DFT results

Calculations on BaCdIn3 [#119] with DFT (PBEsol) yield a density of states within about 0.2 eV of the Fermi level of 0.328 states/eV per atom, a shear modulus (Hill average) of 21.15 GPa, a Young's modulus (Hill average) of 54.42 GPa, an elastic constant C11 of 65.10 GPa, an elastic constant C12 of 24.62 GPa and an elastic constant C13 of 32.64 GPa.

Calculations on TiMo2CN2 [I4mm] with LDA (VWN) yield a density of states within about 0.2 eV of the Fermi level of 0.389 states/eV per atom.

With DFT (PBEsol), we obtain for HfW2TiSi4 [#6] a density of states within about 0.2 eV of the Fermi level of 0.349 states/eV per atom, a shear modulus (Hill average) of 105.8 GPa, a Young's modulus (Hill average) of 267.8 GPa, a Poisson's ratio (Hill average) of 0.266, a longitudinal speed of sound in a polycrystal of 5.795 km/s and a transverse speed of sound in a polycrystal of 3.274 km/s.

Calculations on NbMo [#12] with WC yield a density of states within about 0.2 eV of the Fermi level of 0.661 states/eV per atom.

With HSE06 hybrid DFT, we obtain for Al2WMo [P4mm] a density of states within about 0.2 eV of the Fermi level of 0.311 states/eV per atom and a mean Fermi velocity of 6.418 10⁵ m/s.

With SCAN, we obtain for Na2Rh [Fm-3m] (at 3 GPa) a density of states within about 0.2 eV of the Fermi level of 1.353 states/eV per atom, a mean Fermi velocity of 1.231 10⁵ m/s, a spin polarisation near the Fermi level of -86.69 % and a largest spin moment on one atom of 0.807 μB.

Calculations on Sc2TiS4 [#65] with HSE06 hybrid DFT (remark: doubtful: a missing or small moment may come from starting with too little spin, or none) yield a density of states within about 0.2 eV of the Fermi level of 0.355 states/eV per atom.

With r2SCAN meta-GGA, we obtain for BaMgGa3 [#119] a density of states within about 0.2 eV of the Fermi level of 0.342 states/eV per atom, a Drude plasma energy (mean over directions) of 4.083 eV, a Drude plasma energy (in the basal plane) of 4.420 eV, a Drude plasma energy (along c) of 3.306 eV, a resistivity times mean free path, ρλ (mean over directions) of 19.72 10⁻¹⁶ Ω m² and a resistivity times mean free path, ρλ (in the basal plane) of 17.56 10⁻¹⁶ Ω m².

Calculations on SrSn2Bi [#123] with LAK yield a density of states within about 0.2 eV of the Fermi level of 0.572 states/eV per atom.

Calculations on Zr2NbMo3 [#166] with DFT-LDA yield a density of states within about 0.2 eV of the Fermi level of 0.653 states/eV per atom.

With SG4, we obtain for V4NbC4 [#87] a density of states within about 0.2 eV of the Fermi level of 0.693 states/eV per atom.

With r2SCAN meta-GGA, we obtain for SrTi2Pt2 [#139] (lattice parameters set to SrZr2Pt2 values) a density of states within about 0.2 eV of the Fermi level of 0.756 states/eV per atom, a Drude plasma energy (mean over directions) of 3.148 eV, a Drude plasma energy (in the basal plane) of 3.426 eV, a Drude plasma energy (along c) of 2.500 eV, a resistivity times mean free path, ρλ (mean over directions) of 17.95 10⁻¹⁶ Ω m² and a resistivity times mean free path, ρλ (in the basal plane) of 15.73 10⁻¹⁶ Ω m².

Calculations on Nb2Ti2CN3 [#6] with HSE06 hybrid DFT yield a density of states within about 0.2 eV of the Fermi level of 0.452 states/eV per atom.

Calculations on Nb2Pt [#140] (biaxially strained by +1.6% in the (001) plane) with r2SCAN meta-GGA yield a density of states within about 0.2 eV of the Fermi level of 0.860 states/eV per atom, an energy relative to the unstrained cell of 12.19 meV/atom and a mean in-plane stress, positive in tension of 6.791 GPa.

With DFT (PBEsol), we obtain for TaAgAl2 [P4/mmm] a density of states within about 0.2 eV of the Fermi level of 0.296 states/eV per atom, a mean Fermi velocity of 5.582 10⁵ m/s, a shear modulus (Hill average) of 51.84 GPa, a Young's modulus (Hill average) of 137.8 GPa, an elastic constant C11 of 283.9 GPa and an elastic constant C12 of 44.21 GPa.

With MS0, we obtain for VNiPt2 [#123] a density of states within about 0.2 eV of the Fermi level of 0.731 states/eV per atom, a mean Fermi velocity of 3.462 10⁵ m/s, a spin polarisation near the Fermi level of 5.53 % and a largest spin moment on one atom of 1.332 μB.

Calculations on W2NbRu2Cu [#99] (lattice parameters set to Ta2NbRu2Cu values) with r2SCAN meta-GGA yield a density of states within about 0.2 eV of the Fermi level of 1.024 states/eV per atom, a Drude plasma energy (mean over directions) of 3.892 eV, a Drude plasma energy (in the basal plane) of 4.469 eV, a resistivity times mean free path, ρλ (mean over directions) of 11.37 10⁻¹⁶ Ω m² and a resistivity times mean free path, ρλ (in the basal plane) of 8.754 10⁻¹⁶ Ω m².

Calculations on In2Al2N3As [#6] (-3% (001) biaxial strain, out-of-plane dimension fixed) with DFT (PBEsol) yield a density of states within about 0.2 eV of the Fermi level of 0.128 states/eV per atom, an energy relative to the unstrained cell of 25.99 meV/atom and a mean in-plane stress, positive in tension of -9.688 GPa.

With DFT (PBEsol), we obtain for Li2IrGa [#216] a density of states within about 0.2 eV of the Fermi level of 0.286 states/eV per atom, a mean Fermi velocity of 8.358 10⁵ m/s, a Drude plasma energy (mean over directions) of 6.573 eV and a resistivity times mean free path, ρλ (mean over directions) of 10.11 10⁻¹⁶ Ω m².

Calculations on Pb2TiNbO6 [P4/mmm] (+2% biaxial strain in the (001) plane, other dimensions held) with r²SCAN+rVV10+SOC yield a density of states within about 0.2 eV of the Fermi level of 0.310 states/eV per atom, an energy relative to the unstrained cell of 13.96 meV/atom and a mean in-plane stress, positive in tension of 8.257 GPa.

Calculations on orthorhombic NiGe [Pnma] (-1.5% uniaxial strain along [010]) with DFT-LDA yield a density of states within about 0.2 eV of the Fermi level of 0.329 states/eV per atom.

Calculations on PtNi2Ge4 [R-3m] with DFT (PBEsol) yield a density of states within about 0.2 eV of the Fermi level of 0.341 states/eV per atom, a shear modulus (Hill average) of 53.72 GPa, a Young's modulus (Hill average) of 143.0 GPa, an elastic constant C11 of 198.8 GPa, an elastic constant C12 of 126.4 GPa and an elastic constant C13 of 84.88 GPa.

With PBEsol+SOC, we obtain for Hf3ScP4 [P3m1] a density of states within about 0.2 eV of the Fermi level of 0.327 states/eV per atom.

With DFT (PBEsol), we obtain for La2AgSn3 [#8] a density of states within about 0.2 eV of the Fermi level of 0.588 states/eV per atom, a shear modulus (Hill average) of 33.13 GPa, a Young's modulus (Hill average) of 85.38 GPa, a Drude plasma energy (mean over directions) of 2.499 eV, a resistivity times mean free path, ρλ (mean over directions) of 30.46 10⁻¹⁶ Ω m² and a Poisson's ratio (Hill average) of 0.289.

Calculations on CdMgPtSb [F-43m] with DFT (PBEsol) yield a density of states within about 0.2 eV of the Fermi level of 0.523 states/eV per atom and a mean Fermi velocity of 6.801 10⁵ m/s.

With WC, we obtain for HfCrSi2C4 [P3m1] a density of states within about 0.2 eV of the Fermi level of 0.210 states/eV per atom, a spin polarisation near the Fermi level of 11.84 % and a largest spin moment on one atom of 1.458 μB.

Calculations on Ba2AuO3 [Immm] with r2SCAN meta-GGA yield a density of states within about 0.2 eV of the Fermi level of 0.071 states/eV per atom.

Calculations on TiTaCu2Ge4 [P4mm] with DFT (PBEsol) yield a density of states within about 0.2 eV of the Fermi level of 0.202 states/eV per atom, a shear modulus (Hill average) of 90.54 GPa, a Young's modulus (Hill average) of 225.6 GPa, an elastic constant C11 of 248.2 GPa, an elastic constant C12 of 109.3 GPa and an elastic constant C13 of 99.10 GPa.

Calculations on Ta2Nb2Ru [#139] with HSE06 hybrid DFT yield a density of states within about 0.2 eV of the Fermi level of 0.466 states/eV per atom.

Calculations on CoNi2Al [#166] with PBEsol+SOC yield a density of states within about 0.2 eV of the Fermi level of 0.992 states/eV per atom, a largest spin moment on one atom of 1.679 μB and a largest orbital moment on one atom, in size of 0.082 μB.

Calculations on Cu7Si [#225] with DFT-LDA yield a density of states within about 0.2 eV of the Fermi level of 0.266 states/eV per atom.

With PBEsol+SOC, we obtain for SrTiPt2Al [I-4m2] a density of states within about 0.2 eV of the Fermi level of 0.975 states/eV per atom.